Simulation summary

formula, method, remark, result
one Sn atom on free-standing monolayer GaSe with one Se vacancy in the upper face, RPBE on r²SCAN+rVV10 geometries, the same calculation in r2SCAN+rVV10 missed its lab check; may not be converged, "depth of the deepest binding site below the free-atom energy (positive if bound) 1.78 eV; energy of the transition state for crossing the sheet, with the free atom as zero 0.34 eV; relative energy of the deepest site (zero: adatom on pristine sheet) -1.36 eV; energy difference between the penetration transition state and an adatom on the pristine sheet, positive if the transition state is higher 0.75 eV"
single cobalt atom on free-standing graphene with a C monovacancy under a 2% biaxial tensile strain, RPBE on r²SCAN+rVV10 geometries, the same calculation in r2SCAN+rVV10 missed its lab check, "depth of the deepest binding site below the free-atom energy (positive if bound) 7.23 eV; energy of the transition state for crossing the sheet, with the free atom as zero -5.09 eV; relative energy of the deepest site (zero: adatom on pristine sheet) -6.79 eV; energy difference between the penetration transition state and an adatom on the pristine sheet, positive if the transition state is higher -4.65 eV"
one antimony atom on free-standing monolayer 1H-TaS2 with oxygen in place of one sulfur of the upper face, r²SCAN+rVV10 on rev-vdW-DF2 geometries, "this method missed its lab check; noisy, as this method makes the sheet falsely magnetic; a site away from the opening is lower", depth of the deepest binding site below the free-atom energy (positive if bound) 1.96 eV; relative energy of the deepest site (zero: adatom on pristine sheet) -0.15 eV
Mo single atom + V_S(top) in free-standing 1T-PtS2 monolayer, RPBE on r²SCAN+rVV10 geometries, the same calculation in r2SCAN+rVV10 missed its lab check; a lower state that displaces an atom of the sheet isn't counted, depth of the deepest binding site below the free-atom energy (positive if bound) 3.65 eV; relative energy of the deepest site (zero: adatom on pristine sheet) -1.85 eV